Formula  Space group  Functional  Depth of absorption at 30.4 nm by TDDFT [nm]  Depth of absorption at 58.4 nm by TDDFT [nm]  Reflectance at 30.4 nm by TDDFT [%]  Reflectance at 58.4 nm by TDDFT [%]
RuIr2Te6  C2/m  r2SCAN  21.9  15.9  0.43  12.01
Al6MoNb  P4/mmm, tetragonal  r2SCAN  22.4  58.1  0.39  6.9